LAK on r²SCAN geometries gives an O atom (bonded to 1 Ga and 3 Zn at 1.83 to 2.04 Å) in amorphous GaZnO_x (Ga/Zn = 2/1) (defect-free, quenched sample 6) (remark: such values missed their lab check; a learned potential made the glass) a ¹⁷O QCC (C_Q) of -2.53 MHz.
LAK on r²SCAN geometries gives an O atom (bonded to 4 Zn; 3.44 Å from the defect) at an O vacancy (charge 0; the missing O was bonded to 4 Zn; nearest metals Zn at 1.6 Å, Zn at 1.9 Å, Zn at 1.9 Å, Zn at 3.0 Å and In at 3.6 Å) in amorphous In-Ga-Zn oxide (In:Ga:Zn = 1:1:4) (remark: such values missed their lab check; a learned potential made the glass) a ¹⁷O QCC (C_Q) of 2.13 MHz.